First-principles data

gas-phase ion-pair formation e⁻ + PH(NEtMe)2 → PH(NEtMe)⁻ + NEtMe⁺ (rearranged) + e⁻; CCSD(T)//ωB97X-D3(BJ) (remark: not checked against measurements); minimum energy thermochemically required for the reaction at 0 K 7.32 eV
gas-phase dissociative ionization e⁻ + Zr(NHtBu)(OMe)3 → Zr(OMe)3 + NHtBu⁺ (rearranged) + 2 e⁻; PBE0-D3(BJ)//ωB97X-D3(BJ) (remark: not checked against measurements); minimum energy thermochemically required for the reaction at 0 K 8.81 eV
gas-phase dissociative electron attachment e⁻ + MoCl<sub>5</sub>(hmds) → MoCl<sub>5</sub> + hmds⁻, hmds: bis(trimethylsilyl)amido; ωB97M-V//ωB97X-D3(BJ) (remark: not checked against measurements); minimum energy thermochemically required for the reaction at 0 K -1.27 eV
gas-phase DEA to SnH<sub>3</sub>(hmds) forming SnH<sub>3</sub>⁻ + hmds, hmds: bis(trimethylsilyl)amido; ωB97M-V//ωB97X-D3(BJ) (remark: not checked against measurements); minimum energy thermochemically required for the reaction at 0 K 1.55 eV